| Crystal | Space group | System | Method | Result |
|---|---|---|---|---|
| orthorhombic As2BIn2Sb | #44 | -1% uniaxial strain along [100] | r²SCAN | d_max from As to its first coordination shell 2.599 Å; avg. transverse strain ε_T 0.237 % |
| orthorhombic Al2AsGa3NP3 | #20 | +1% biaxial strain in the (001) plane | r²SCAN | d_max from As to its first coordination shell 2.470 Å; strain component in the direction normal to (001) -0.949 % |
| monoclinic C8H4As2 | #14 | at 4.5 GPa | rVV10 | d_max from As to its first coordination shell 1.738 Å; dilatation ΔV/V -21.70 % |
| orthorhombic Al4As3Ga4P5 | #25 | at 2 GPa | r²SCAN | d_max from As to its first coordination shell 2.422 Å; dilatation ΔV/V -2.265 % |
| orthorhombic Al5As3Se3 | #25 | at 2 GPa | HSE | d_max from As to its first coordination shell 2.441 Å; dilatation ΔV/V -3.570 % |